{"formula": "NiPdAu", "sg": "P4/nmm", "xc": "r2SCAN", "absolute value of the spin moment μS at the Ni site (SOC included) [Bohr magnetons]": 0.86, "net μ_spin (SOC) [μB per formula unit]": 0.92}
{"formula": "Pd₉Pt₂Ag", "sg": "P4/mmm", "xc": "r2SCAN", "absolute value of the spin moment μS at the Pd site (SOC included) [Bohr magnetons]": 0.22, "absolute value of the spin moment μS at the Pt site (SOC included) [Bohr magnetons]": 0.21, "net μ_spin (SOC) [μB per formula unit]": 2.28}
{"formula": "K₃NpSn₂S₆", "sg": "C2/m", "xc": "r2SCAN+rVV10", "absolute value of the spin moment μS at the Np site (SOC included) [Bohr magnetons]": 2.76}
{"formula": "NbNiPt6", "sg": "Fmmm", "xc": "r2SCAN", "absolute value of the spin moment μS at the Ni site (SOC included) [Bohr magnetons]": 0.66}